With LDA, we obtain for Ga-doped wurtzite Al0.67Sc0.33N with Ga on 8.33% of cation sites ((0001) thin film, in-plane biaxial strain -1%, one Al28Sc16Ga4N48 quasirandom supercell, homogeneous ferroelectric switching along the path through the planar h-BN-like configuration) (remark: the same calculation in r2SCAN+rVV10 missed its lab check; real films switch at far lower fields) an intrinsic E_c from the steepest slope of the path (forward) of 24.4 MV/cm and an intrinsic coercive field from the maximum slope of the switching path, backward of 24.5 MV/cm.